## O_i point defect near the interface of a-Hf₀.₅Zr₀.₅O₂ on a-SiO₂, depth of 5.8 Å in amorphous Hf₀.₅Zr₀.₅O₂ from interface 2, 2 O neighbor(s) in charge state +2, 1 Hf and 2 Zr neighbor(s) in charge state -2
DFT-HSE06 results
remark: one site in one model; its depth differs with its charge
net spin moment (charge state -1): 1 μB
length of the O atom's shortest bond, to Zr (charge state -1): 2.105 Å
intrinsic atomic orbital (IAO) charge of the O atom (charge state -1): -0.62 e
largest Hirshfeld spin of one atom, on O (charge state -1): 0.50 μB

## a Si vacancy near the interface of Si2N2O on Si(001), 5.0 Å into the Si from interface 2, at a site bonded to 4 Si
DFT-HSE06 results
remark: one site in one model; the carrier is trapped on other atoms nearby
net spin moment (charge state -2): 0.00 μB
shortest distance across the vacancy, Si-Si (charge state -2): 2.41 Å

## V_O near the a-La₂O₃/a-SiO₂ interface, 4.9 Å from interface 2 in a-La₂O₃, coordinated by 4 La
DFT-HSE06 results
remark: one site in one model; the defect moves or rebonds away from this site
net spin moment (charge state +2): 0.00 μB
shortest distance across the vacancy, La-La (charge state +2): 3.69 Å

## Si(110)/SiO₂/HfO₂ system, Si dangling bond (backed by three Si, a centre of the Pb family) with added F near the interface, 0.9 Å below the upper SiO₂/Si(110) interface (interface 1), in the Si
DFT-HSE06 results
remark: one site in one model
net spin moment (charge state 0): 0.00 μB
length of the F atom's shortest bond, to Si (charge state 0): 1.619 Å
intrinsic atomic orbital (IAO) charge of the F atom (charge state 0): -0.52 e

## In on Si's site near the interface of amorphous SiO2 on amorphous InGaZnO4, 0.9 Å into the amorphous SiO2 from interface 2, at a site bonded to 4 O
DFT-HSE06 results
remark: one site in one model
net spin moment (charge state 0): 1 μB
length of the In atom's shortest bond, to O (charge state 0): 2.020 Å
intrinsic atomic orbital (IAO) charge of the In atom (charge state 0): 1.35 e
largest Hirshfeld spin of one atom, on O (charge state 0): 0.85 μB

## a regular Si atom (as a self-trapping site) near the interface of SiO2 on the polar faces of 4H-SiC (model 3), 2.6 Å into the amorphous SiO2 from interface 1, the Si face, (0001), of 4H-SiC against SiO2, at a site bonded to 4 O
DFT-HSE06 results
remark: one site in one model
net spin moment (charge state 0): 0.00 μB

## Ga vacancy near the interface between HfO₂ and GaN(0001), interface 1: Ga-polar GaN(0001) against HfO₂, site 3.5 Å into GaN with 4 N neighbours
DFT-HSE06 results
remark: one site in one model
net spin moment (charge state -1): 2 μB
shortest distance across the vacancy, N-N (charge state -1): 3.43 Å
largest Hirshfeld spin of one atom, on N (charge state -1): 0.74 μB

## O vacancy in the interfacial region between Al₂O₃ and the As-terminated In₀.₅Ga₀.₅As(001) substrate, 4.6 Å into the amorphous Al2O3 from interface 2, the lower As-terminated (001) face of In0.5Ga0.5As against Al2O3, at a site bonded to 3 Al
DFT-HSE06 results
remark: one site in one model
net spin moment (charge state 0): 0.00 μB
shortest distance across the vacancy, Al-Al (charge state 0): 2.83 Å

## O vacancy with 2 N in place of 2 O beside it near the interface of monoclinic HfO2(001) on amorphous SiO2, distance to interface 1 = 0.7 Å, in m-HfO₂
DFT-HSE06 results
remark: one site in one model; involves a charge at which two N have bonded as N2 or its anion; the defect moves or rebonds away from this site
net spin moment (charge state +6): 0.00 μB

## O dangling bond (backed by one Si) with F in place of the O near the interface of SiO2 on Si(001) (model 2), at a depth of 3.8 Å in amorphous SiO₂ from interface 2
DFT-HSE06 results
remark: one site in one model
net spin moment (charge state 0): 0.00 μB
length of the F atom's shortest bond, to Si (charge state 0): 1.579 Å
intrinsic atomic orbital (IAO) charge of the F atom (charge state 0): -0.54 e

## aluminum vacancy near the Al₂O₃/Al₀.₂₅Ga₀.₇₅N(0001) interface, interface 1: Ga-polar Al₀.₂₅Ga₀.₇₅N(0001) against Al₂O₃, site 6.0 Å into Al₀.₂₅Ga₀.₇₅N with 4 N neighbours
DFT-HSE06 results
remark: one site in one model; the defect moves or rebonds away from this site
net spin moment (charge state +3): 0.00 μB
shortest distance across the vacancy, N-N (charge state +3): 1.27 Å

## Si₂=N• dangling bond with added H near the polar-face Si₃N₄/Al₀.₂₅Ga₀.₇₅N interface, 2.8 Å into amorphous Si₃N₄ from interface 1 (metal-polar Al₀.₂₅Ga₀.₇₅N(0001)/Si₃N₄)
DFT-HSE06 results
remark: one site in one model
net spin moment (charge state 0): 0.00 μB

## N on Si's site with added H near the interface of Si3N4 on Si(001), 9.0 Å into the Si from interface 2
DFT-HSE06 results
remark: one site in one model; the passivant doesn't stay bonded at the defect
net spin moment (charge state 0): 0.00 μB

## oxygen vacancy close to the interface between amorphous SiO₂ and (010) β-Ga₂O₃, site 5.3 Å inside β-Ga₂O₃, measured from interface 1, coordinated by 3 Ga
DFT-HSE06 results
remark: one site in one model
net spin moment (charge state +1): 1 μB
shortest distance across the vacancy, Ga-Ga (charge state +1): 3.26 Å
largest Hirshfeld spin of one atom, on Ga (charge state +1): 0.40 μB

## substitutional As on the Ga site near the interface of HfO₂ on GaAs(110), 1.1 Å from interface 2 toward the GaAs bulk, bottom (110) GaAs/HfO₂ boundary, bonds to 3 As + 1 O
DFT-HSE06 results
remark: one site in one model
net spin moment (charge state 0): 0.00 μB
length of the As atom's shortest bond, to As (charge state 0): 2.442 Å
intrinsic atomic orbital (IAO) charge of the As atom (charge state 0): 0.13 e

## V_Ga decorated with H near the a-HfO₂/a-InGaZnO₄ interface, at a depth of 1.0 Å in amorphous InGaZnO₄ from interface 1
DFT-HSE06 results
remark: one site in one model
net spin moment (charge state 0): 0.00 μB
length of the H atom's shortest bond, to O (charge state 0): 0.976 Å
intrinsic atomic orbital (IAO) charge of the H atom (charge state 0): 0.38 e

## an S vacancy with added 2 F near the interface of amorphous HfO2 on monolayer WS2, 1.5 Å into the monolayer WS2 from interface 1
HSE06+D3(BJ) results
remark: one site in one model
net spin moment (charge state -2): 0.00 μB

## an N dangling bond (backed by three Ga) near the interface of Si3N4 on GaN(1-100), 0.8 Å into the GaN from interface 1
DFT-HSE06 results
remark: one site in one model
net spin moment (charge state +1): 2 μB
length of the N atom's shortest bond, to Ga (charge state +1): 1.890 Å
intrinsic atomic orbital (IAO) charge of the N atom (charge state +1): -0.58 e
largest Hirshfeld spin of one atom, on N (charge state +1): 0.75 μB

## nitrogen vacancy near the SiO₂/GaN(11̄00) interface, 0.5 angstroms inside the GaN from interface 1, at a site with 3 Ga and 1 Si bonds
DFT-HSE06 results
remark: one site in one model; the carrier is trapped on other atoms nearby
net spin moment (charge state 0): 1 μB
shortest distance across the vacancy, Ga-Ga (charge state 0): 2.60 Å
largest Hirshfeld spin of one atom, on Ga (charge state 0): 0.55 μB

## a Ge dangling bond (backed by two Si and one Ge) with added F near the interface of SiO2 on relaxed Si0.5Ge0.5(001), 0.5 Å into the Si0.5Ge0.5 from interface 2
DFT-HSE06 results
remark: one site in one model
net spin moment (charge state +2): 0.00 μB
length of the F atom's shortest bond, to Ge (charge state +2): 1.760 Å
intrinsic atomic orbital (IAO) charge of the F atom (charge state +2): -0.54 e

## V_P close to the coherent In₀.₅Ga₀.₅P/GaAs(001) heterointerface, In₀.₅Ga₀.₅P strained to GaAs, 0.7 angstroms inside the In₀.₅Ga₀.₅P from interface 1, at a site with 3 Ga and 1 In bonds
DFT-HSE06 results
remark: one site in one model
net spin moment (charge state -1): 0.00 μB
shortest distance across the vacancy, Ga-In (charge state -1): 2.81 Å

## O_i point defect near the interface of a-ZrO₂ on a-Al₂O₃, within amorphous ZrO₂, 5.3 Å off interface 1, attached to 3 Zr in charge state q = +2, to 3 Zr in charge state q = -2
DFT-HSE06 results
remark: one site in one model; its depth differs with its charge
net spin moment (charge state +1): 1 μB
length of the O atom's shortest bond, to O (charge state +1): 1.312 Å
intrinsic atomic orbital (IAO) charge of the O atom (charge state +1): -0.12 e
largest Hirshfeld spin of one atom, on O (charge state +1): 0.63 μB

## carbon on the oxygen site with added hydrogen near the interface of a-Al₂O₃ on a-InGaZnO₄, at a depth of 3.5 Å in amorphous InGaZnO₄ from interface 2
DFT-HSE06 results
remark: one site in one model
net spin moment (charge state +4): 1 μB
largest Hirshfeld spin of one atom, on In (charge state +4): 0.26 μB

## an As vacancy near the interface of Al2O3 on In-terminated InAs(001), 8.2 Å into the InAs from interface 2, the lower cation-terminated (001) face of InAs against Al2O3, at a site bonded to 4 In
DFT-HSE06 results
remark: one site in one model
net spin moment (charge state +1): 0.00 μB
shortest distance across the vacancy, In-In (charge state +1): 3.15 Å

## Zn replacing Hf near the interface of an amorphous HfO₂ layer on amorphous InGa₃Zn₂O₈, 0.1 Å from interface 1 in a-InGa₃Zn₂O₈, coordinated by 6 O
DFT-HSE06 results
remark: one site in one model
net spin moment (charge state -1): 1 μB
length of the Zn atom's shortest bond, to O (charge state -1): 1.972 Å
intrinsic atomic orbital (IAO) charge of the Zn atom (charge state -1): 1.51 e
largest Hirshfeld spin of one atom, on O (charge state -1): 0.79 μB

## a Ge dangling bond (backed by two Ge and one O) with added NH2 near the interface of GeO2 on Ge(001), 0.8 Å into the Ge from interface 1
DFT-HSE06 results
remark: one site in one model; the passivant also bonds to other atoms; its depth differs with its charge
net spin moment (charge state 0): 0.00 μB

## Ga on Al's site near the interface of Al2O3 on GaN(0001), 1.1 Å into the amorphous Al2O3 from interface 2, the N face, (000-1), of GaN against Al2O3, at a site bonded to 1 N + 4 O
DFT-HSE06 results
remark: one site in one model
net spin moment (charge state +1): 1 μB
length of the Ga atom's shortest bond, to O (charge state +1): 1.843 Å
intrinsic atomic orbital (IAO) charge of the Ga atom (charge state +1): 1.16 e
largest Hirshfeld spin of one atom, on N (charge state +1): 0.71 μB

## oxygen vacancy close to the interface between amorphous Al₂O₃ and (2̄01) β-Ga₂O₃, 5.0 Å from interface 1 in a-Al₂O₃, coordinated by 3 Al
DFT-HSE06 results
remark: one site in one model
net spin moment (charge state +1): 1 μB
shortest distance across the vacancy, Al-Al (charge state +1): 3.01 Å
largest Hirshfeld spin of one atom, on Al (charge state +1): 0.39 μB

## O_i point defect near the interface of a-HfO₂ on a-Al₂O₃, 4.4 Å from interface 2 in a-HfO₂, coordinated by 1 Hf and 2 O in the +2 charge state and by 3 Hf in the -2 charge state
DFT-HSE06 results
remark: one site in one model
net spin moment (charge state 0): 0.00 μB
length of the O atom's shortest bond, to O (charge state 0): 1.457 Å
intrinsic atomic orbital (IAO) charge of the O atom (charge state 0): -0.42 e

## isolated Sn adatom on an unsupported InSe monolayer
DFT-HSE06 results
remark: such sites, shapes and spins missed their lab check
net spin moment (charge -1): 1 μB
distance from the Sn atom to its nearest neighbour, Se (charge -1): 2.68 Å
height of the Sn atom above the sheet's outer atomic plane (charge -1): 2.09 Å
Bader charge of the Sn atom (charge -1): 0.51 e

## N vacancy plus H close to the interface between Al₂SiO₅ and the (0001) face of GaN, 1.5 Å inside GaN from interface 1, Al₂SiO₅/GaN on the (0001) Ga face
DFT-HSE06 results
remark: one site in one model; the passivant doesn't stay bonded at the defect; its depth differs with its charge
net spin moment (charge state +3): 1 μB
length of the H atom's shortest bond, to O (charge state +3): 1.081 Å
intrinsic atomic orbital (IAO) charge of the H atom (charge state +3): 0.38 e
largest Hirshfeld spin of one atom, on Ga (charge state +3): 0.43 μB

## an N vacancy near the interface of SiO2 on the polar faces of Al0.25Ga0.75N, 5.9 Å into the Al0.25Ga0.75N from interface 2, the N face, (000-1), of Al0.25Ga0.75N against SiO2, at a site bonded to 2 Al + 2 Ga
DFT-HSE06 results
remark: one site in one model
net spin moment (charge state +2): 1 μB
shortest distance across the vacancy, Al-Ga (charge state +2): 3.48 Å
largest Hirshfeld spin of one atom, on Ga (charge state +2): 0.21 μB